Calculated properties

Task: estimate the PBEsol result for ZrCdGa2 [P4/mmm].
Answer: density of states within about 0.2 eV of the Fermi level 0.300 states/eV per atom, mean Fermi velocity 7.644 10⁵ m/s, shear modulus (Hill average) 56.08 GPa, Young's modulus (Hill average) 142.8 GPa, elastic constant C11 169.1 GPa and elastic constant C12 75.99 GPa

Q: What does r²SCAN give for monoclinic AuAlS2 [C2/c] (-0.75% biaxial strain in the (001) plane)?
A: The calculated band gap is 1.10 eV.

Task: estimate the LDA result for cubic ZrRu2Si [Fm-3m] (on the lattice of TiRu2Si) (remark: doubtful: the gap is so narrow that the bands may be crossed or inverted).
Answer: calculated band gap 0.08 eV

Q: What does HSE06 give for hexagonal Zn4InGaO7 [P63/mmc]?
A: The calculated band gap is 2.79 eV.
Measurements on Zn4InGaO7 (amorphous) find an optical gap of 2.85 eV (298 K, nominal target composition, film Zn content differs, Tauc plot).

Task: estimate the rVV10 result for HfTi2Te6 [P-31m] (-3% biaxial strain in the (0001) plane, other dimensions held).
Answer: lowest optical phonon at the zone centre (negative if imaginary) 71.89 cm⁻¹

Q: What does HSE06 give for 4H-ZnS (at 7.5 GPa) (remark: doubtful: the cell may not be fully relaxed)?
A: The change in volume is -8.359 %.

Q: What does r²SCAN give for tetragonal K2MnCl4Br2 [I4/mmm] (+2.4% biaxial strain in the (001) plane) (remark: without LO-TO splitting)?
A: The top optical phonon is 345 cm-1.

Q: What does HSE12s give for PNO [Cc] (+3% biaxial strain in the (001) plane)?
A: The calculated band gap is 6.84 eV.

Q: What does HSE06 give for tetragonal OsSi2 [P4/mmm] (remark: doubtful)?
A: The mean Fermi velocity is 4.887 10⁵ m/s.

Q: What does PET-OMAD-S (machine-learned potential) give for KInS2 [R-3m]?
A: The lowest optical phonon at the zone centre (negative if imaginary) is 97.51 cm⁻¹, the mean lattice thermal conductivity at 300 K is 2.491 W/(m K), the lattice thermal conductivity across the c axis at 300 K is 2.726 W/(m K), the lattice thermal conductivity along the c axis at 300 K is 2.021 W/(m K) and the mean lattice thermal conductivity at 300 K with a single isotope of each element is 2.498 W/(m K).

Task: estimate the r²SCAN result for rhombohedral MgLa2GeO6 [R-3] (+2% uniaxial strain along [11-20]).
Answer: energy relative to the unstrained cell 3.511 meV/atom and uniaxial stress, positive in tension 4.853 GPa

Task: estimate the LDA result for cubic Fe3Rh [Pm-3m] (remark: not the ground state).
Answer: calculated band gap 0.00 eV